Calculated properties

Crystal & Symmetry & Case & Theory & Result \\
\hline
Zr3NbC2N2 & P-6m2 & W substituting for Nb, 1 in 4 & r2SCAN+SOC & density of states within about 0.4 eV of the Fermi energy 0.299 states/eV per atom \\
CaZnP (calcium zinc phosphide) & C2/m, #12 & (110)-oriented surface, thickness t = 7.4 Å & HSEsol & IP 3.92 eV \\